First-principles data

With DFT (PBEsol), we obtain for Fe3Co in P4/nmm a near-Fermi-level density of states (DOS, window half-width ≈ 0.4 eV) of 0.767 states/eV per atom, a spin polarisation in the vicinity of the Fermi level of -4.63 % and a highest spin magnetic moment among all atomic sites of 2.619 μB.
With rMS-RPBEl, we obtain for the MoAs (11-20) surface in P-6m2 (5.0 Å thick film) a work function Φ of 4.5 eV.
With r2SCAN+SOC, we obtain for a neutral Sn vacancy (site 5 of 5) in La3ScSn12 in P4/mmm (32-atom cell, from the pure elements) (remark: doubtful: it includes the strain energy of another functional's geometry) a formation energy of 0.3 eV.
Calculations on the Y2SiS (001) surface in I4_1/amd (11.3 Å thick film) with r2SCAN+SOC yield a work function Φ of 3.8 eV.